DFT (PBEsol) predicts that YCuSb₂ (P4/nmm) (cell and coordinates from the r²SCAN meta-GGA) has an areal ballistic conductance for transport normal to the (001) plane of 0.199 ×10¹⁵ S/m², an areal ballistic conductance for transport normal to the (100) plane of 0.497 ×10¹⁵ S/m², an areal ballistic conductance for transport normal to the (110) plane of 0.440 ×10¹⁵ S/m², an areal ballistic conductance for transport normal to the (101) plane of 0.466 ×10¹⁵ S/m² and an areal ballistic conductance for transport normal to the (111) plane of 0.427 ×10¹⁵ S/m².
LAK ΔSCF on r2SCAN geometries predicts that a hydroxyl's O at interstitial H (charge +1) in amorphous 1:3:6 indium-gallium-zinc oxide (remark: a learned potential made the glass; without the cell's charged background, about 0.2 eV higher per unit of positive charge; some sites aren't minima in HSE06; some sites include a lasting rearrangement of the glass) has a site-averaged O 1s CLS (15 sites, site BE minus mean O BE in the defect-free film) of 1.48 eV, an O 1s core-level shift (CLS) from the mean O 1s BE of the defect-free film, minimum across 15 sites of 0.56 eV, an O 1s core-level shift (CLS) from the mean O 1s BE of the defect-free film, maximum across 15 sites of 2.14 eV, a mean O 1s binding-energy shift of the 3 sites coordinated by 1 Ga and 1 Zn, referenced to the mean for O in the defect-free film of 1.75 eV, a mean O 1s binding-energy shift of the 3 sites coordinated by 1 In and 2 Zn, referenced to the mean for O in the defect-free film of 1.14 eV and an O 1s BE shift vs. the defect-free film's O mean (average of the 3 sites with 3 Zn as bonded neighbors) of 1.62 eV.
r2SCAN-D4/SMD//B3LYP-D4 with no outer waters predicts that the reaction [Ni(H₂O)₆]²⁺ + C₆H₈N₃O₂⁻ ⇌ [Ni(C₆H₈N₃O₂)(H₂O)₃]⁺ + 3 H₂O in aqueous solution (ligand, in any protonation state: L-histidinate) (remark: the same calculation in ωB97M-V/SMD missed its lab check; the method's mean absolute error on like measurements is 8.8 log units) has a decadic logarithm of the complexation constant at 25 °C of 22.7.
r2SCAN + harmonic transition-state theory predicts that an O vacancy near the interface of amorphous Al2O3 on amorphous In3GaZn2O8 (0.6 Å into the amorphous In3GaZn2O8 from interface 2, total charge 0, reaction: the O vacancy + H2 → 2 H on its cations) (remark: one path at one site in one model; more than one step, with one saddle converged; the products have a lower arrangement; a lower spin state wasn't relaxed; only H's modes are counted; no tunnelling; not checked against measurements) has a k_H/k_D for the reverse reaction at 125 °C of 1.8 and a k_H/k_D for the reverse reaction at 400 °C of 1.6.